DFT results

trigonal Al$_3$P$_2$As (P3m1, no. 156), (0001) biaxial strain, ε = -2.4% by PBEsol -> static k value 10.7
rhombohedral TaWC$_2$ (R$\bar{3}$m, no. 166) by r2SCAN -> electronic density of states near the Fermi level (within about 0.2 eV) 0.366 states/eV per atom, Fermi velocity averaged over the Fermi surface 7.622 10⁵ m/s
cubic ScMg$_2$TaS$_6$ (Fm$\bar{3}$m, no. 225) by LDA -> electronic density of states near the Fermi level (within about 0.2 eV) 0.423 states/eV per atom
cubic VZr (Pm$\bar{3}$m, no. 221), -1.2% [001] uniaxial strain by PBEsol -> computed bandgap energy 0.00 eV